Zn2AlSi2N5 (C2221, no. 20) by PBE -> average volume per atom 10.5 Å3/atom
CH2Cl2·H2O (P21, no. 4) by r2SCAN+D4 -> average volume per atom 14.1 Å3/atom
SnS2 (I-4) by r2SCAN -> average volume per atom 41.7 Å3/atom
TiVF8 (P4/mmm) by r2SCAN+U -> average volume per atom 12.3 Å3/atom
Mg2HgZnPo4 (Pmn21, no. 31) by r2SCAN+rVV10 -> average volume per atom 35.4 Å3/atom
GaAl2P3 (P3m1, no. 156) by r2SCANh -> average volume per atom 20.4 Å3/atom
BaSnTeO6 (P312, no. 149) by r2SCAN -> average volume per atom 15.9 Å3/atom
Cs2Hg6Te7 (P42nm, no. 102), no spin by r2SCAN+rVV10 -> average volume per atom 36.8 Å3/atom
LaTe2S (Cmcm, no. 63) by optB86b-vdW -> average volume per atom 28.5 Å3/atom
EuAu2Al2 (I4/mmm, no. 139) by r2SCAN -> average volume per atom 21.0 Å3/atom
Rb2K2Al3F13 (P2/m) by r2SCAN+rVV10 -> average volume per atom 14.0 Å3/atom
PbNiF8 (P-1, no. 2) by PBE -> average volume per atom 15.2 Å3/atom